Within r²SCAN, Heusler MnFe2Al in Fm-3m, cubic (in the VFe2Al lattice) is found to have a Fermi-surface average of v_F of 1.940 10⁵ m/s and a maximum spin magnetic moment on a single atom of 2.337 μ_B.

Hf2SiO in R-3m, rhombohedral was studied in TPSS, where its Fermi-surface average of v_F equals 3.757 10⁵ m/s.

Within GGA-PBEsol, Ge3Sn in P-6m2, hexagonal (remark: doubtful) is found to have a Fermi-surface average of v_F of 11.48 10⁵ m/s.

Within r²SCAN, CuNi3 in Pm-3m (at 2 GPa) is found to have a Fermi-surface average of v_F of 3.547 10⁵ m/s and a maximum spin magnetic moment on a single atom of 0.610 μ_B.

Within GGA-PBE, ZrN in P63/mmc, hexagonal ((10-10)-plane biaxial strain: +2.25%, cell clamped out of plane) (remark: doubtful) is found to have a Fermi-surface average of v_F of 4.408 10⁵ m/s.

Within SCAN, CsCl-type MgRh in Pm-3m is found to have a Fermi-surface average of v_F of 7.265 10⁵ m/s.

Within vdW-DF2, dhcp Au (remark: doubtful) is found to have a Fermi-surface average of v_F of 13.91 10⁵ m/s.

Within GGA-PBE, BaSc2Zr in P-6m2, hexagonal (remark: doubtful) is found to have a Fermi-surface average of v_F of 2.119 10⁵ m/s.

SiPb in P63/mmc, hexagonal was studied in GGA-PBEsol (remark: doubtful), where its Fermi-surface average of v_F equals 8.731 10⁵ m/s.

Gd2SeP in R-3m, rhombohedral ((0001)-plane biaxial strain: +1.5%, cell clamped out of plane) was studied in r²SCAN, where its Fermi-surface average of v_F equals 5.988 10⁵ m/s and its maximum spin magnetic moment on a single atom equals 6.810 μ_B.

Within GGA-PBE, InBBi2 in R3m, rhombohedral (in the InBSb2 lattice) (remark: doubtful) is found to have a Fermi-surface average of v_F of 5.118 10⁵ m/s.

Within GGA-PBE, TaMg in Pm-3m (remark: doubtful) is found to have a Fermi-surface average of v_F of 3.318 10⁵ m/s.